Task: estimate the r2SCAN+rVV10 result for Bi2Sn3S8 in C2/m.
Answer: elastic constant (C44) 16.6 GPa, elastic constant (C55) 22.1 GPa, elastic constant (C66) 3.0 GPa, elastic constant (C15) 7.4 GPa, elastic constant (C25) 3.2 GPa and elastic constant (C35) 18.3 GPa